| compound | space group | case | method | result |
|---|---|---|---|---|
| Hf3TlN | Cmcm | - | r2SCAN | mass density 14.01 g cm⁻³; energy relative to competing phases -8 meV/atom; E_coh per atom 6.04 eV per atom; density of states at the Fermi level 0.41 per eV per atom |
| AlHF2 | Cc | - | r2SCAN | mass density 2.70 g cm⁻³; E_coh per atom 4.49 eV per atom |
| L12 Ag3Mg | - | - | r2SCAN | mass density 8.28 g cm⁻³; energy relative to competing phases 6 meV/atom; E_coh per atom 2.70 eV per atom; density of states at the Fermi level 0.28 per eV per atom |
| Ca2H2Te | I4/mmm | - | r2SCAN | mass density 3.68 g cm⁻³; energy relative to competing phases 20 meV/atom; E_coh per atom 3.38 eV per atom |
| HeSi | Fd-3m | - | r2SCAN | mass density 2.16 g cm⁻³; E_coh per atom 1.83 eV per atom |
| PbAc2Se | I4_1/amd | - | r2SCAN+rVV10 | mass density 8.49 g cm⁻³; energy relative to competing phases -13 meV/atom; E_coh per atom 4.86 eV per atom; density of states at the Fermi level 0.16 per eV per atom |
| Al2Zn2La | I4/mmm | non-spin-polarized | r2SCAN | mass density 5.35 g cm⁻³; E_coh per atom 3.26 eV per atom; density of states at the Fermi level 0.288 per eV per atom |
| CaK6Cl8 | Fm-3m | - | r2SCAN | mass density 1.89 g cm⁻³; energy relative to competing phases 2 meV/atom; E_coh per atom 3.51 eV per atom |
| Cd4CeSr2Ba2LiAs7 | R3m | - | r2SCAN | mass density 5.63 g cm⁻³; energy relative to competing phases 33 meV/atom; E_coh per atom 3.24 eV per atom |
| Nb3Ta3Ba5CsO18 | Pmm2 | - | r2SCAN | mass density 7.74 g cm⁻³; energy relative to competing phases 36 meV/atom; E_coh per atom 6.58 eV per atom; density of states at the Fermi level 0.26 per eV per atom |
| La2GeS | I4_1/amd | - | r2SCAN | mass density 5.58 g cm⁻³; energy relative to competing phases -12 meV/atom; density of states at the Fermi level 0.19 per eV per atom |
| alpha-CF4 | - | - | rev-vdW-DF2 | mass density 2.18 g cm⁻³; energy relative to competing phases -1079 meV/atom |
| MoHgAs2Se2 | P3m1 | - | r2SCAN+rVV10 | mass density 7.19 g cm⁻³; energy relative to competing phases 43 meV/atom; E_coh per atom 3.38 eV per atom |
| Cu3Zn2Ga | P3m1 | - | r2SCAN | mass density 8.44 g cm⁻³; energy relative to competing phases 26 meV/atom; E_coh per atom 3.01 eV per atom |
| GaAsHI | P3m1 | - | r2SCAN+rVV10 | mass density 4.60 g cm⁻³; energy relative to competing phases 53 meV/atom; E_coh per atom 2.74 eV per atom |
| BC2P | Pna21 | - | r2SCAN | mass density 3.39 g cm⁻³; energy relative to competing phases 148 meV/atom; E_coh per atom 6.30 eV per atom |